Within DFT (r2SCAN), Sc$_4$Ir$_6$Al$_{17}$ (P1) (NM calculation) is found to have a cell volume per atom of 16 Å³/atom.
Within r2SCAN+rVV10, MgSi$_{16}$As$_{20}$ (C2/m) is found to have a magnetization M of 0.0 μB/atom.
Within DFT-PBEsol, Ni6SnTe2 (I4mm) is found to have a bulk elastic modulus of 131 GPa.
Within a learned potential, on a structure that the potential relaxed and DFT didn't, BaNi$_2$Ge (I4/mcm) is found to have a MLIP-relaxed volume (no DFT relaxation) of 23.29 Å³/atom, an energy of formation ΔE$_f$ from a machine-learned interatomic potential at the geometry optimized with that potential rather than DFT of -0.169 eV/atom and a ML-potential decomposition energy (negative if stable, structure relaxed by the potential and not by DFT) of 249 meV atom⁻¹.
Within r2SCAN+rVV10, CsTi$_2$W$_5$Bi (P4/nmm) is found to have a shear modulus of elasticity of 32 GPa and an E-modulus of 78 GPa.
Within r2SCAN+DMFT at 600 K with a fixed double counting, MnSiTe3 (P-31m) (double counting: fixed, kelvin: 600) is found to have a share of the density of states projected onto magnetic ions at the poorer gap edge in dynamical mean-field theory (0 if there is no gap or a wide band sets it) of 0.00 %.
Within r2SCAN+rVV10, AgTaWS$_4$ (Cmcm) is found to have a bulk elastic modulus of 80 GPa.
A (311)-oriented surface of spinel cadmium aluminum sulfide (Fd-3m) (differently terminated) was studied in DFT (r2SCAN) (remark: perhaps lowered by a distortion), where its surface energy per unit area equals 0.6 J/m^2.
A (11-20)-oriented surface of Zr$_7$Sn$_{16}$TcO$_{48}$ (P-31m) was studied in DFT (r2SCAN), where its surface energy per unit area equals 1.4 J/m^2.
Within hybrid DFT (HSE06), Cu$_2$ThZrN$_2$Se$_2$ (Pmma) is found to have a formation energy per atom of -1.3 eV/atom.
Within DFT (r2SCAN), Pb$_3$Ru$_3$O$_{11}$ (Pn-3) is found to have a mass density of 8.52 g/cm^3, an energy relative to competing phases of 41 meV atom⁻¹, a cohesive energy of the solid of 4.60 eV/atom and a DOS at the Fermi level of 0.09 per eV per atom.
Within DD-RSH-CAM with spin-orbit coupling, RuSbS (P21/c) is found to have a computed lowest direct band-to-band transition energy minus band gap in DD-RSH-CAM of 0.19 eV.
Within hybrid DFT (HSE06), NaLi3Ca2Zr2F16 (P-4) is found to have a formation energy per atom of -3.7 eV/atom.
KCuIn$_2$S$_4$ (I-42m) was studied in DFT-PBEsol, where its bulk elastic modulus equals 52 GPa.
Within r2SCAN+D4, Sb8Te3 (R-3m) is found to have a formation energy per atom of 0.0 eV/atom.
Al2Si2O7 (P21/c) was studied in r2SCAN0, where its magnetization M equals 0.0 μB/atom.
CaAs$_2$O$_6$ (C2/c) was studied in hybrid DFT (HSE06), where its computed E$_g$^dir equals 5.28 eV, its computed band gap including spin-orbit coupling equals 5.28 eV, its mass density equals 3.44 g/cm^3 and its energy relative to competing phases equals 61 meV atom⁻¹.
In$_4$Al$_2$S$_9$ (P2$_1$) was studied in r2SCAN+rVV10, where its shear modulus of elasticity equals 18 GPa and its E-modulus equals 45 GPa.
Co2TaAl (Fm-3m) was studied in DFT (r2SCAN), where its current spin polarization P (majority minus minority) equals 100 %, its minimum directional plasma frequency equals 3.23 eV, its ω$_p$ (maximum over directions) equals 3.23 eV, its bulk resistivity times mean free path, ρ$_{0λ}$ equals 24.9 10⁻¹⁶ Ω m², its product of bulk resistivity and mean free path along the most favourable axis equals 24.9 10⁻¹⁶ Ω m² and its ρ$_{0λ}$ along the worst transport axis equals 24.9 10⁻¹⁶ Ω m².
The (100) surface of SrCaAlTaO6 (F-43m) was studied in DFT (r2SCAN), where its surface energy per unit area equals 1.4 J/m^2.
Ti$_2$Mo$_3$ (R-3m) was studied in DFT (r2SCAN), where its formation energy per atom equals -0.1 eV/atom.
Within r2SCAN+U, MoSi$_2$O$_7$ (Pnnm) is found to have a formation energy per atom of -2.6 eV/atom.
Within r2SCAN+rVV10, a (10-1)-oriented surface of MnIn$_{23}$As$_7$TeSe$_{24}$ (Cm) is found to have a surface energy per unit area of 0.6 J/m^2.
A (10-11)-oriented surface of hexagonal zirconium(II) oxide (P-62m) was studied in DFT-PBEsol, where its surface energy per unit area equals 1.7 J/m^2.
PtGe$_2$O$_6$ (Pbcn) was studied in DFT (r2SCAN), where its shear modulus of elasticity equals 132 GPa and its E-modulus equals 337 GPa.
Within DFT (r2SCAN), Sr21B6N20 (P2) is found to have a magnetization M of 0.0 μB/atom.
caesium lead fluoride (CsPbF$_3$) (R-3) was studied in hybrid DFT (HSE06), where its computed E$_g$^dir equals 5.52 eV, its computed band gap including spin-orbit coupling equals 5.33 eV, its mass density equals 5.26 g/cm^3 and its energy relative to competing phases equals 7 meV atom⁻¹. As measured, CsPbF3 (Pm-3m) has a density of 6 g/cm³.
Within hybrid DFT (HSE06), RuC (F-43m) is found to have a cell volume per atom of 11 Å³/atom.
Within hybrid DFT (HSE06), Zn2Ga2S5 (P21) is found to have a computed E$_g$^dir of 3.49 eV and a computed band gap including spin-orbit coupling of 3.48 eV.
Within r2SCAN+rVV10, Sr$_5$O$_4$ (R-3m) is found to have a magnetization M of 0.0 μB/atom.
Li$_3$AgZn$_2$Ge$_2$O$_8$ (P-4) was studied in hybrid DFT (HSE06), where its computed band gap equals 2.9 eV.
The (100) surface of Zr5Pd6Sn9 (P2221) was studied in DFT (r2SCAN), where its surface energy per unit area equals 0.6 J/m^2.